DFT results

Calculations on an O vacancy holding two H in amorphous InGaZnO4 of low density (4.75 g/cm³) with r²SCAN (remark: a learned potential made the glass; not checked against measurements; the RPA puts such levels lower in energy) yield a site-to-site standard deviation of the +2/0 thermodynamic transition level of 0.18 eV and a standard deviation of the (+2/0) charge transition level over sites, after any downhill hop in each charge state of 0.18 eV.
With HSE, we obtain for vacant O site in amorphous In–Ga–Sn oxide (In:Ga:Sn = 4:1:1) (remark: a learned potential made the glass; not checked against measurements; the RPA puts such levels lower in energy; leaves out sites that trap nothing; some of its traps are shallow in r2SCAN, and may ionise in a larger cell) a site-to-site standard deviation of the +2/0 thermodynamic transition level of 0.48 eV, a standard deviation of the (+2/0) charge transition level over sites, after any downhill hop in each charge state of 0.48 eV and a standard deviation over sites of the +2/0 transition level, both charges at one site of 0.29 eV.
With r²SCAN, we obtain for an O vacancy in amorphous In2O3 (in cells of 150 atoms) (remark: a learned potential made the glass; not checked against measurements; the RPA puts such levels lower in energy; leaves out sites that trap nothing; some of its traps are shallow in r2SCAN, and may ionise in a larger cell) a site-to-site standard deviation of the +2/0 thermodynamic transition level of 0.32 eV and a standard deviation of the (+2/0) charge transition level over sites, after any downhill hop in each charge state of 0.21 eV.
Calculations on interstitial H in amorphous Sn-Zn oxide (Sn:Zn = 2:1) with r²SCAN (remark: a learned potential made the glass; not checked against measurements; the RPA puts such levels lower in energy) yield a σ[ε(+1/-1)] over sites (q = -1: hydride only) of 0.21 eV.